Na2LiF3 (P-3m1) (-2% biaxial strain in the (0001) plane) was studied in RPBE, where its atomic volume equals 11.9 Å³/atom. K2TaCl6 (#225) (under 1 GPa pressure) was studied in RPBE, where its density of states N(E) averaged over approximately EF ± 0.2 eV equals 0.760 states/eV per atom.